DFT results

Compound  Symmetry  Case  Theory  Result
Te defect in 5e14 cm⁻³ doped Si of thickness 3 µm  -  -  drift-diffusion with capture rates from HSE06-corrected PBE levels and PBE couplings  log10 of the dark current density -18.6 A/cm²
Cs7Li2Si2O8  P-1  (1-10) surface  DFT (PBE)  work function φ 1.4 eV
Ge4Hf2Ni3  No. 64  compare: mixture  LDA against the same mixture  LDA energy relative to the mixture of competing phases 26 meV atom⁻¹
BrHf2IN2  No. 11  -  HSE06 hybrid DFT  HSE06 band gap 2.21 eV